First-principles data

TaW2 [P-3m1] by r2SCAN meta-GGA → formation energy -0.1 eV per atom
TiV2MoO10 [P2_1] by r2SCAN+rVV10 → calculated band gap 2.1 eV
Tb4Y12As15Te [Im-3m] by r2SCAN+rVV10 → volume 25 Å³ per atom
Cs2Li5SbTe2 [I4/mmm] by HSE06+D3 → net magnetic moment 0.0 μB per atom
AgRhS2 [P63/mmc] by r2SCAN+rVV10 → bulk modulus 102 GPa
GaSiSe [P63mc], (0001) surface by r2SCAN+D4 → surface energy 0.1 J/m²
half-Heusler ScPtSb [F-43m], (110) slab by r2SCAN meta-GGA → adsorption energy of whole H2 in r2SCAN -0.21 eV
CdGaSbS [R3m] by HSE06 hybrid DFT → calculated least direct gap 0.91 eV, calculated band gap with spin-orbit coupling 0.69 eV
InAl2As3 [Cmc2_1], Si_Al center by r2SCAN+rVV10, against HSE06's band edges → defect's donor level, below the conduction-band bottom 0.14 eV, defect's acceptor level, above the valence-band top 1.95 eV, defect's deepest level, from the nearer band edge 0.14 eV
Cu7HfGeMo3O20 [P1] by HSE06 hybrid DFT (remark: the magnetic order is undecided) → largest atomic moment 0.76 μB, magnetisation 0.18 T, lead of parallel spins over the best other order -0.8 meV per magnetic atom
SnSb3S3Br5 [P1] by r2SCAN+rVV10 → net magnetic moment 0.0 μB per atom
KHTe2O6F2 [P1] by r2SCAN+rVV10 → shear modulus 26 GPa, Young's modulus 65 GPa